First-principles data

Task: estimate the DFT-r2SCAN result for a neutral Li vacancy in LiInO2 (space group I41/amd) (Li-rich).
Answer: unrelaxed formation energy 5.38 eV

Q: What does DFT-r2SCAN give for a neutral Cu vacancy in BaCuF4 (space group Cmc21) (Cu-rich)?
A: The unrelaxed formation energy is 5.25 eV and the change of net moment is 3 μB.

Q: What does DFT-r2SCAN give for a neutral O vacancy in Ca4GdO(BO3)3 (space group Cm) (site 2a at 0.56 0 0.28, O-rich)?
A: The unrelaxed formation energy is 6.66 eV and the change of net moment is 0.0 μB.

Task: estimate the DFT-r2SCAN result for a neutral Ba vacancy in brownmillerite barium indium oxide (Ba-rich).
Answer: unrelaxed formation energy 9.66 eV